Computed values

PBEsol on HSE06 geometries gives a vacancy–vacancy defect pair (V_{B}–V_{N}) in c-BN (charge -1, spin 1/2, about Cs symmetry, nucleus: B with 4 N at 1.52 to 1.59 Å, 1.52 Å from the atom with the most spin, mean of 2 alike) a ¹¹B Fermi contact term A_iso of -10.2 MHz, a ¹¹B anisotropic hyperfine constant b (A∥ = a + 2b) of 2.17 MHz, a boron-11 quadrupole coupling constant (QCC) of -0.60 MHz and a ∫(ρ↑ − ρ↓) dV over the atom's Voronoi cell of 0.001 electrons.